Calculated properties

Crystal, Space group, Theory, Calculated VBM–CBM gap [eV]
ScSbS3, P21/m, r²SCAN+rVV10, 0.9